Simulation summary

- Dy$_2$Ni$_2$Te in P-6m2, #187: DFT-r2SCAN net magnetic moment μ 2.0 μB/atom
- Cu3Au-type Pd$_3$Sn, (111) in-plane biaxial strain of +1.5%: DFT (LDA) ΔE vs. the undeformed cell 6.617 meV atom⁻¹, mean in-plane stress σ$_∥$ (positive = tensile) 4.458 GPa